DFT results

Task: estimate the PBEsol result for a neutral Al vacancy (next to 2 Al, 4 Ga and 6 Ti) in TiGaAl (space group I41md) (24-atom cell) (remark: doubtful: the average over energy may be far from the value at the Fermi level itself, and can even change the other way).
Answer: D(E) averaged from about 0.4 eV below to about 0.4 eV above EF 0.482 states/eV per atom

Task: estimate the PBEsol+D3 result for a sheet of InGaS2 (space group R3m) (1 layer) (remark: doubtful).
Answer: ionization potential 6.26 eV

Q: What does PBE give for Hf3Zr2N5 (space group R-3m)?
A: The D(E) averaged from about 0.4 eV below to about 0.4 eV above EF is 0.300 states/eV per atom.

Task: estimate the PET-OMAD-S (machine-learned potential) result for GaAlAsP (space group Cm).
Answer: atomic volume 21.5 A^3/atom

Q: What does PET-MAD-S 1.6 (machine-learned potential) give for a (001)-oriented C54-TiSi2 surface (6.4 Å thick layer)?
A: The surface energy is 1.97 J/m2.

Q: What does r2SCAN give for the neutral point defect O_i in Re7B3 (space group P6_3mc) (supercell of 40 atoms)?
A: The D(E) averaged from about 0.4 eV below to about 0.4 eV above EF is 0.470 states/eV per atom.

Q: What does LDA give for a (11-20)-oriented SnGeSb2 surface (space group R3m) (7.3 Å thick layer) (remark: doubtful)?
A: The D(E) averaged from about 0.2 eV below to about 0.2 eV above EF is 0.324 states/eV per atom.

Task: estimate the PBEsol result for a (11-20)-oriented PdTeSe surface (space group P3m1) (5.8 Å thick layer).
Answer: electron work function 4.97 eV

Q: What does HSE06 give for orthorhombic ZnSiN2?
A: The calculated bandgap is 4.94 eV.

Q: What does revPBE give for HfNb2Mo3N6 (space group P-62m) (remark: doubtful: it includes the strain energy of another functional's geometry)?
A: The formation enthalpy is -0.64 eV atom⁻¹.

Q: What does PBE give for TaSi (space group Fm-3m)?
A: The atomic volume is 17.1 A^3/atom.

Task: estimate the PET-OMAD-S (machine-learned potential) result for Hf2TiC3 (space group P-3m1).
Answer: atomic volume 11.5 A^3/atom

Q: What does PBE give for a (010)-oriented Ti3Cu2Al surface (space group Pmmn) (16.7 Å thick layer)?
A: The electron work function is 3.26 eV.

Q: What does PBEsol give for the point defect Si_Sb in In3AsSb2 (space group Cm) (1-in-10 doping, with +2.25% equibiaxial strain parallel to (001))?
A: The a is 7.679 Å, the unit-cell edge length b is 13.84 Å, the lattice parameter c is 4.615 Å, the average distance from the dopant site to its 4 nearest neighbors is 2.610 Å and the atomic volume change ΔΩ/Ω0 is -1.276 %.

Task: estimate the r2SCAN+D3(BJ)+SOC result for the neutral point defect Zn_As (next to 1 Na, 2 Sc and 4 Zn) in NaScZn4As4 (space group P-1) (30-atom host supercell, chemical potentials taken from the elemental phases) (remark: doubtful: it includes the strain energy of another functional's geometry).
Answer: defect formation enthalpy ΔHf 2.58 eV

Q: What does PBEsol give for MnFeCoNi5 (space group P4/mmm)?
A: The D(E) averaged from about 0.4 eV below to about 0.4 eV above EF is 0.921 states/eV per atom, the spin polarization near EF is -15.23 % and the maximum local spin moment is 3.051 Bohr magnetons.